Simulation summary

Calculations on U3W2Co9B4 (P6/mmm) with r2SCAN meta-GGA yield a magnetic moment of 0.13 μB per atom.